Computed values

Task: estimate the hybrid DFT (HSE06) result for interstitial Co in MgO in Fm-3m (remark: a lower state may be missing; this method missed its lab check on levels).
Answer: zero-phonon transition energy for electron capture by the q = +2 defect 3.88 eV, relaxation energy for electron capture in charge state +2 1.67 eV, avg. phonon energy (e⁻ capture at q = +2) 71 meV, S (Huang–Rhys, lower bound) for e⁻ capture at q = +2 23.5, classical barrier for nonradiative electron capture in the +2 charge state 0.74 eV and peak photon energy emitted if electron capture by the +2 charge state is radiative 2.22 eV

Task: estimate the DD-RSH-CAM result for Er_Si in beta-Si₃N₄ in No. 176 (remark: this method missed its lab check on levels).
Answer: zero-phonon transition energy for electron capture by the q = 0 defect 5.63 eV, relaxation energy for electron capture in charge state 0 2.41 eV, peak photon energy emitted if electron capture by the 0 charge state is radiative 3.22 eV and emission FWHM at 300 K for electron capture in charge state 0 0.99 eV

Q: What does r²SCAN+rVV10 with HSE06 band edges give for Alᵢ in α-GeTe (remark: a lower state may be missing; this method missed its lab check on levels)?
A: The zero-phonon transition energy for hole capture by the q = +2 defect is 0.39 eV, the relaxation energy for hole capture in charge state +2 is 0.16 eV, the mean phonon energy ħω for hole capture at q = +2 is 12 meV, the lower bound on the HR factor for hole capture at charge +2 is 13.4, the classical nonradiative hole-trapping barrier (defect charge +2 before capture) is 0.08 eV and the luminescence band width at 300 K for capture of a hole by the defect with charge +2 is 0.22 eV.

Task: estimate the hybrid DFT (HSE06) result for Crᵢ in cubic ZnTe (remark: a lower state may be missing; the guest may have taken a host atom's site; this method missed its lab check on levels).
Answer: zero-phonon transition energy for hole capture by the q = 0 defect 1.87 eV, relaxation energy for hole capture in charge state 0 1.15 eV, free-to-bound emission peak (radiative hole capture, initial q = 0) 0.72 eV and luminescence band width at 300 K for capture of a hole by the defect with charge 0 0.58 eV

Q: What does DD-RSH-CAM give for W_Zn in rhombohedral GaInZnO₄ in No. 160?
A: The zero-phonon transition energy for hole capture by the q = +3 defect is 3.10 eV, the relaxation energy for hole capture in charge state +3 is 1.33 eV, the mean phonon energy ħω for hole capture at q = +3 is 81 meV, the lower bound on the HR factor for hole capture at charge +3 is 16.4, the classical nonradiative hole-trapping barrier (defect charge +3 before capture) is 0.58 eV and the free-to-bound emission peak (radiative hole capture, initial q = +3) is 1.76 eV.

Q: What does r²SCAN with HSE06 band edges give for interstitial Si in zinc-blende AlP in F-43m (remark: a lower state may be missing; a charge may not be stable)?
A: The zero-phonon transition energy for hole capture by the q = +1 defect is 1.41 eV, the relaxation energy for hole capture in charge state +1 is 0.76 eV, the mean phonon energy ħω for hole capture at q = +1 is 19 meV, the lower bound on the HR factor for hole capture at charge +1 is 39.4, the classical nonradiative hole-trapping barrier (defect charge +1 before capture) is 0.14 eV and the luminescence band width at 300 K for capture of a hole by the defect with charge +1 is 0.48 eV.

Task: estimate the hybrid DFT (HSE06) result for Wᵢ in tetragonal TiPbO₃ in No. 99 (remark: a lower state may be missing; an unsure finite-size correction; the guest may have taken a host atom's site; this method missed its lab check on levels).
Answer: zero-phonon transition energy for hole capture by the q = +5 defect 1.74 eV, relaxation energy for hole capture in charge state +5 0.98 eV, mean phonon energy ħω for hole capture at q = +5 67 meV, lower bound on the HR factor for hole capture at charge +5 14.7, classical nonradiative hole-trapping barrier (defect charge +5 before capture) 0.14 eV and free-to-bound emission peak (radiative hole capture, initial q = +5) 0.76 eV

Task: estimate the r²SCAN with HSE06 band edges result for Re on Si's site in Si2ON2 in Cmc21.
Answer: zero-phonon transition energy for electron capture by the q = +1 defect 3.76 eV, relaxation energy for electron capture in charge state +1 0.75 eV, avg. phonon energy (e⁻ capture at q = +1) 99 meV, S (Huang–Rhys, lower bound) for e⁻ capture at q = +1 7.6, classical barrier for nonradiative electron capture in the +1 charge state 3.00 eV and emission FWHM at 300 K for electron capture in charge state +1 0.66 eV

Q: What does r²SCAN with HSE06 band edges + a polaron self-interaction correction give for Ga on Ti's site in rhombohedral BaTiO3 in R3m (remark: a charge may not be stable; this method missed its lab check on levels)?
A: The zero-phonon transition energy for electron capture by the q = 0 defect is 3.40 eV, the relaxation energy for electron capture in charge state 0 is 0.86 eV, the avg. phonon energy (e⁻ capture at q = 0) is 54 meV, the S (Huang–Rhys, lower bound) for e⁻ capture at q = 0 is 15.8, the classical barrier for nonradiative electron capture in the 0 charge state is 1.89 eV and the emission FWHM at 300 K for electron capture in charge state 0 is 0.57 eV.

Task: estimate the DD-RSH-CAM result for O_F in α-AlF₃ (remark: this method missed its lab check on levels).
Answer: zero-phonon transition energy for hole capture by the q = -1 defect 8.91 eV, relaxation energy for hole capture in charge state -1 2.07 eV, mean phonon energy ħω for hole capture at q = -1 85 meV, lower bound on the HR factor for hole capture at charge -1 24.5, classical nonradiative hole-trapping barrier (defect charge -1 before capture) 5.65 eV and free-to-bound emission peak (radiative hole capture, initial q = -1) 6.84 eV

Q: What does hybrid DFT (HSE06) give for Sb_Zn in zinc blende ZnSe in No. 216?
A: The zero-phonon transition energy for hole capture by the q = 0 defect is 1.85 eV, the relaxation energy for hole capture in charge state 0 is 0.52 eV, the mean phonon energy ħω for hole capture at q = 0 is 15 meV, the lower bound on the HR factor for hole capture at charge 0 is 34.0, the classical nonradiative hole-trapping barrier (defect charge 0 before capture) is 0.85 eV and the free-to-bound emission peak (radiative hole capture, initial q = 0) is 1.33 eV.

Q: What does DD-RSH-CAM give for Naᵢ in monoclinic ZrO₂ in No. 14 (remark: a lower state may be missing; this method missed its lab check on levels)?
A: The zero-phonon transition energy for hole capture by the q = 0 defect is 5.71 eV, the relaxation energy for hole capture in charge state 0 is 0.82 eV, the mean phonon energy ħω for hole capture at q = 0 is 71 meV, the lower bound on the HR factor for hole capture at charge 0 is 11.6, the classical nonradiative hole-trapping barrier (defect charge 0 before capture) is 7.32 eV and the free-to-bound emission peak (radiative hole capture, initial q = 0) is 4.89 eV.

Task: estimate the r²SCAN+rVV10 with HSE06 band edges result for H_Te in 2H-MoTe₂ in No. 194 (remark: this method missed its lab check on levels).
Answer: zero-phonon transition energy for electron capture by the q = +1 defect 0.73 eV, relaxation energy for electron capture in charge state +1 0.14 eV, avg. phonon energy (e⁻ capture at q = +1) 16 meV, S (Huang–Rhys, lower bound) for e⁻ capture at q = +1 8.6, classical barrier for nonradiative electron capture in the +1 charge state 0.63 eV and emission FWHM at 300 K for electron capture in charge state +1 0.20 eV

Task: estimate the r²SCAN with HSE06 band edges result for P on Hf's site in HfZrO4 in P-1 (an ordered alloy) (remark: this method missed its lab check on levels).
Answer: zero-phonon transition energy for hole capture by the q = -1 defect 2.75 eV, relaxation energy for hole capture in charge state -1 1.16 eV, mean phonon energy ħω for hole capture at q = -1 74 meV, lower bound on the HR factor for hole capture at charge -1 15.7, classical nonradiative hole-trapping barrier (defect charge -1 before capture) 0.54 eV and luminescence band width at 300 K for capture of a hole by the defect with charge -1 0.73 eV

Q: What does DD-RSH-CAM give for Coᵢ in h-BN in No. 194 (remark: a lower state may be missing; this method missed its lab check on levels)?
A: The zero-phonon transition energy for electron capture by the q = +2 defect is 4.85 eV, the relaxation energy for electron capture in charge state +2 is 0.43 eV, the avg. phonon energy (e⁻ capture at q = +2) is 131 meV, the S (Huang–Rhys, lower bound) for e⁻ capture at q = +2 is 3.3, the classical barrier for nonradiative electron capture in the +2 charge state is 11.48 eV and the peak photon energy emitted if electron capture by the +2 charge state is radiative is 4.43 eV.

Task: estimate the r²SCAN with HSE06 band edges result for Cr on Ga's site in β-Ga2O3 in C2/m (on the 4i site with 6 O neighbours at a mean 2.00 Å) (remark: this method missed its lab check on levels).
Answer: zero-phonon transition energy for electron capture by the q = +1 defect 2.51 eV, relaxation energy for electron capture in charge state +1 0.83 eV, avg. phonon energy (e⁻ capture at q = +1) 82 meV, S (Huang–Rhys, lower bound) for e⁻ capture at q = +1 10.1, classical barrier for nonradiative electron capture in the +1 charge state 0.85 eV and emission FWHM at 300 K for electron capture in charge state +1 0.64 eV

Q: What does hybrid DFT (HSE06) give for a manganese substitutional in diamond (C) (remark: this method missed its lab check on levels)?
A: The zero-phonon transition energy for hole capture by the q = -1 defect is 3.10 eV, the relaxation energy for hole capture in charge state -1 is 0.05 eV, the free-to-bound emission peak (radiative hole capture, initial q = -1) is 3.05 eV and the luminescence band width at 300 K for capture of a hole by the defect with charge -1 is 0.12 eV.

Q: What does r²SCAN with HSE06 band edges + a polaron self-interaction correction give for Znᵢ in rhombohedral ordered PbZr₀.₅Ti₀.₅O₃ in No. 160 (remark: a lower state may be missing; a charge may not be stable)?
A: The zero-phonon transition energy for hole capture by the q = +1 defect is 3.33 eV, the relaxation energy for hole capture in charge state +1 is 0.78 eV, the mean phonon energy ħω for hole capture at q = +1 is 76 meV, the classical nonradiative hole-trapping barrier (defect charge +1 before capture) is 2.10 eV and the luminescence band width at 300 K for capture of a hole by the defect with charge +1 is 0.60 eV.

Q: What does r²SCAN+rVV10 with HSE06 band edges give for Ru_Hf in 1T-HfS₂ in No. 164?
A: The zero-phonon transition energy for electron capture by the q = 0 defect is 1.16 eV, the relaxation energy for electron capture in charge state 0 is 0.35 eV, the avg. phonon energy (e⁻ capture at q = 0) is 27 meV, the S (Huang–Rhys, lower bound) for e⁻ capture at q = 0 is 13.2, the classical barrier for nonradiative electron capture in the 0 charge state is 0.46 eV and the emission FWHM at 300 K for electron capture in charge state 0 is 0.33 eV.

Task: estimate the DD-RSH-CAM result for Fe_Al in α-Al₂O₃ (remark: this method missed its lab check on levels).
Answer: zero-phonon transition energy for hole capture by the q = -1 defect 5.83 eV, relaxation energy for hole capture in charge state -1 1.25 eV, mean phonon energy ħω for hole capture at q = -1 90 meV, lower bound on the HR factor for hole capture at charge -1 13.8, classical nonradiative hole-trapping barrier (defect charge -1 before capture) 4.23 eV and free-to-bound emission peak (radiative hole capture, initial q = -1) 4.59 eV

Q: What does DD-RSH-CAM give for Cl_C in beta-SiC?
A: The zero-phonon transition energy for hole capture by the q = +2 defect is 1.48 eV, the relaxation energy for hole capture in charge state +2 is 0.12 eV, the free-to-bound emission peak (radiative hole capture, initial q = +2) is 1.36 eV and the luminescence band width at 300 K for capture of a hole by the defect with charge +2 is 0.18 eV.

Task: estimate the r²SCAN with HSE06 band edges result for Cr_Ga in alpha-GaN (remark: this method missed its lab check on levels).
Answer: zero-phonon transition energy for hole capture by the q = 0 defect 2.37 eV, relaxation energy for hole capture in charge state 0 0.59 eV, mean phonon energy ħω for hole capture at q = 0 76 meV, lower bound on the HR factor for hole capture at charge 0 7.8, classical nonradiative hole-trapping barrier (defect charge 0 before capture) 1.33 eV and luminescence band width at 300 K for capture of a hole by the defect with charge 0 0.53 eV

Q: What does hybrid DFT (HSE06) give for Rh_Ge in zinc blende Ge₀.₅Si₀.₅ (remark: not converged with the cell's size)?
A: The zero-phonon transition energy for hole capture by the q = -1 defect is 0.70 eV, the relaxation energy for hole capture in charge state -1 is 0.29 eV, the mean phonon energy ħω for hole capture at q = -1 is 29 meV, the lower bound on the HR factor for hole capture at charge -1 is 10.0, the classical nonradiative hole-trapping barrier (defect charge -1 before capture) is 0.14 eV and the free-to-bound emission peak (radiative hole capture, initial q = -1) is 0.41 eV.

Task: estimate the hybrid DFT (HSE06) result for Co_Mo in rhombohedral MoS₂ (remark: this method missed its lab check on levels).
Answer: zero-phonon transition energy for hole capture by the q = -2 defect 0.84 eV, relaxation energy for hole capture in charge state -2 0.04 eV, free-to-bound emission peak (radiative hole capture, initial q = -2) 0.80 eV and luminescence band width at 300 K for capture of a hole by the defect with charge -2 0.11 eV